Simulation summary

| compound | symmetry | method | result |
|---|---|---|---|
| ZnRuZr2 | P4/mmm | r²SCAN | optical dielectric constant (real part, 633 nm) 3.2; imaginary relative permittivity (2nk) at 633 nm 27 |
| Li2SrNpF8 | C2 | r²SCAN | Np-projected spin moment magnitude from a calculation with spin-orbit coupling 2.49 μ_B; net spin moment with SOC 2.87 μB per formula unit |